At the LAK on r²SCAN geometries level, an O atom (bonded to 2 In and 1 Ga at 1.84 to 2.25 Å) in low-density non-crystalline InGaZnO4 (mass density 5.24 g/cm³) (defect-free, quenched sample 2) (remark: such values missed their lab check; a learned potential made the glass) shows a ¹⁷O quadrupole coupling constant (C_Q) of 3.65 MHz.